First-principles data

According to r2SCAN, a Zn atom (bonded to 5 O; to 4 O without the defect; 3.71 Å from the defect) at interstitial H (charge -1; as a hydroxyl; nearest metals Ga at 2.5 Å, In at 2.7 Å, Zn at 3.0 Å, In at 3.4 Å and In at 3.5 Å) in a-InGaZnO4 cooled at a rate of 270 × 10¹² K/s (remark: such values missed their lab check; a learned potential made the glass; it may ionize in a larger cell; metals trap two of the electrons, and in HSE06 such forms are almost never as stable as charge +1) has an electric quadrupole interaction constant C_Q(⁶⁷Zn) of 22.9 MHz and an electric field gradient asymmetry parameter of 0.73.
At the scalar-relativistic r²SCAN level, an isolated system of one neutral lithium atom and one neutral selenium atom (lowest-energy electronic solution found) shows an excitation energy from the lowest to the next electron configuration found at 1.5 Å of 0.89 eV, an excitation energy from the lowest to the next electron configuration found at 1.6 Å of 0.44 eV, an excitation energy from the lowest to the next electron configuration found at 1.8 Å of 0.16 eV and an excitation energy from the lowest to the next electron configuration found at 2 Å of 0.48 eV.
According to vdW-DF2, benzotriazole adsorbed on bare TiN(100) (coverage 0.86 per nm², intact) (remark: the same calculation in r2SCAN+rVV10 missed its lab check) has an adsorption energy (negative if bound) of -1.29 eV.
According to r2SCAN, an O atom (bonded to 4 Zn; 3.03 Å from the defect) at interstitial H (charge -1; as H on metal; nearest metals Ga at 1.6 Å, Ga at 2.4 Å, Zn at 2.4 Å, Zn at 2.9 Å and In at 3.2 Å) in amorphous In-Ga-Zn oxide (In:Ga:Zn = 5:1:6) (remark: not checked against measurements; a learned potential made the glass; usually not the lowest form at this charge; without the cell's charged background, about 0.2 eV higher per unit of positive charge; with the core hole its sign may differ) has an O 1s binding energy shift without final-state effects, relative to the O average in the defect-free film of -0.44 eV and an initial-state oxygen 1s core-electron binding energy minus that of the same atom without the defect of 0.04 eV.
According to LAK on r²SCAN geometries, a Ga atom (bonded to 4 O; 3.83 Å from the defect) at an O vacancy (charge +2; the missing O was bonded to 3 In; nearest metals In at 2.6 Å, In at 2.6 Å, In at 2.7 Å, In at 3.1 Å and In at 3.5 Å) in amorphous In-Ga-Zn oxide (In:Ga:Zn = 3:1:1) (remark: such values missed their lab check; a learned potential made the glass; the sign means little, as η is near 1) has a ⁷¹Ga quadrupolar coupling constant C_Q of -15.6 MHz.
At the r²SCAN+rVV10 level, one Kr atom in a-C:H with 36 at.% H (modeled as C96H54) (diffusion bottleneck in a single cell, its center 1.64 Å from the closest atom of the guest-free glass, closest contact d(Kr–H) = 2.14 Å) (remark: not checked against measurements; the glass is a bond-switching model) shows a gas permeation barrier, taken as the maximum insertion energy along the easiest path through the glass with respect to the free gas of 2.37 eV, a migration energy E_m (deepest site to the peak of the lowest-barrier path across the glass) of 2.77 eV and a ZPE correction to the activation energy of permeation of 0.02 eV.
According to r²SCAN-D4/SMD//B3LYP-D4 with no outer waters, the aqueous conversion of [NbO(C6H5O2)(OH)2(H2O)] (distorted octahedral, singlet, ligand bound by 1 phenolic O and 1 phenolic OH, protonated at coordinated phenolic O) to [NbO(C6H5O2)(OH)2(H2O)2] (octahedral, singlet, ligand bound by 1 phenolic O, protonated at phenolic O) (balanced by liquid water; ligand, in any protonation state: catecholate) (remark: not checked against measurements) has a standard Gibbs free energy change at 25 °C of 8.9 kJ mol⁻¹.
According to ωB97X-D3(BJ), gaseous AlMeF2 (name: difluoro(methyl)aluminium) has a ZPVE of 1.118 eV, a lowest harmonic vibrational frequency of 86 cm⁻¹ and a highest vibrational frequency in the harmonic approximation of 3157 cm⁻¹.
According to transition-state theory on r²SCAN+rVV10, MoO2Cl2 adsorbed on a full inhibitor layer of 3-hexyne (bound by hexyne + H* → C6H11*; 2.7 per nm²), less one molecule per cell, on amorphous MoO3 surface bearing 4.1 OH groups per square nanometer, a model of the native oxide on Mo metal (surface cell area 1.46 nm², p = 10 Pa) (remark: not checked against measurements; one patch of a glass that a learned potential made; with estimated vibrations) has a log10(θ) at adsorption-desorption equilibrium for the intact molecule, 400 °C, reactions ignored of -8.8.
At the r2SCAN level, a freestanding 1.14-nm-thick (100)-oriented thin film of metallic rhodium (Rh) (Fm-3m) (6 atomic planes, ordered array of 6.9 O adatoms per nm² on the upper surface) shows a relaxed interlayer distance between layers 1 and 2 from the top of 1.912 angstrom, a relaxed interlayer distance between layers 2 and 3 from the top of 1.888 angstrom and a relaxed interlayer distance between layers 3 and 4 from the top of 1.917 angstrom.
At the HSE06 on r²SCAN+rVV10 geometries level, the tetragonal (P42/nmc) phase of HfO2 with cation-site Gd on 3.12% of cation sites and anion-site F on 1.56% of anion sites (fully relaxed, single Hf31GdO63F SQS) (remark: the same calculation in r2SCAN+rVV10 missed its lab check) shows an energy difference from the polar Pca2_1 phase, E − E(Pca2_1) of 74.0 meV per formula unit.
At the RPBE//rev-vdW-DF2 level, Ni(CH3CH(CH3)NC(CH2)NCH(CH3)CH3) adsorbed at the Ni/Si-terminated (111) face of NiSi (remark: the same calculation in rev-vdW-DF2 missed its lab check) shows a formation energy referenced to solid Ni and gas-phase CH4, NH3 and H2 of 8.12 eV.
At the harmonic transition-state theory on RPBE//rev-vdW-DF2 level, the dissociation of adsorbed NHCH2CH2N into adsorbed NCH2CH2N and H on the Al/Ni-terminated NiAl(110) surface shows a 200 °C forward rate constant, log10(k/s⁻¹) of 3.6, a 300 °C forward rate constant, log10(k/s⁻¹) of 5.3, a 400 °C forward rate constant, log10(k/s⁻¹) of 6.5 and a log10 of the reverse rate constant in s⁻¹ at 300 °C, per site at unit coverages of 4.5.
According to RPBE//rev-vdW-DF2, OH-covered Si-terminated NbSi2(10-12) (simulation cell of 1.53 nm² in the surface plane) (remark: not checked against measurements; the surface itself rearranges; at best metastable in rev-vdW-DF2; may be far too high, as forms that rebuild the surface were set aside) has an average formation energy per adsorbate with respect to H2O and H2 gases, 19.6 adsorbates/nm² of -0.34 eV.
At the RPBE//rev-vdW-DF2 level, Ta(HBr)(NH)Br3 adsorbed on N-terminated ε-TaN(10-11) (remark: the same calculation in rev-vdW-DF2 missed its lab check) shows a formation energy referenced to solid Ta and gas-phase HBr, NH3 and H2 of -4.81 eV.
At the optB88-vdW//r²SCAN+rVV10 level, tetrakis(dimethylamido)hafnium adsorbed on a full inhibitor layer of butylamine (bound by BuNH2 → C4H11N*; 1.7 per nm²), less one molecule per cell, on NH2/NH-terminated amorphous Si3N4 (4.3 NH2/nm², 4.3 NH/nm²) (lateral cell area: 1.16 nm²) (remark: not checked against measurements; one patch of a glass that a learned potential made; the slab has a lower form) shows an adsorption energy for molecular (undissociated) adsorption, negative if favourable of -1.64 eV.